First-principles data

Compound & Space group & System & Functional & Remark & Density of states within about 0.4 eV of the Fermi level [states/eV per atom] \\
\hline
Hf2Si2PI & P4mm & neutral Si vacancy, 24-atom cell & PBEsol & - & 0.321 \\
Ge₈Mo₃Ti & Pm & - & PBE+rVV10L & - & 0.366 \\
Ga₂GeSb₂Te₇ & P3m1 & - & r2SCAN & - & 0.294 \\
Mo₂NiPt₄Si₅ & Pm & Sb_Si defect (site 5 of 5), 1 in 10 & r2SCAN & - & 0.418 \\
Mo₂ReS₈W & Pmm2 & - & LDA & - & 0.245 \\
ordered Hf₀.₄Zr₀.₂Ti₀.₄N & R3̄m & - & SCAN & - & 0.348 \\
ordered Zr₀.₂₅Ti₀.₇₅Si₂ & Amm2 & Ge_Si defect (next to 2 Si and 4 Ti), 12.5% Ge & r2SCAN & - & 0.270 \\
A15 GaNb₃ & Pm3̄n & Zn_Ga defect, 1 in 8 & PBEsol & - & 1.245 \\
C54-Si₂Ti & - & - & r2SCAN & - & 0.334 \\
TaWMo & I4mm & - & PBE+SOC & - & 0.447 \\
Cu₉NiPt₂ & P4/mmm & - & PBEsol & doubtful & 0.471 \\
CNZr₃ & R3c & S_C defect, 1 in 6 & PBE & - & 0.575 \\
AsSb₃Zr₅ & P6₃/mcm & - & PBE & - & 0.530 \\
CoNi₃Si₄ & Pm & Si_Ni⁰ defect (site 3 of 3), 32-atom cell & r2SCAN & - & 0.298 \\
Pd2Se3S & Pc & As substituting for Se (site 2 of 3), 16.7% As & rev-vdW-DF2 & - & 0.527 \\
C15 CaPt2 & Fd-3m & - & r2SCAN & - & 0.542 \\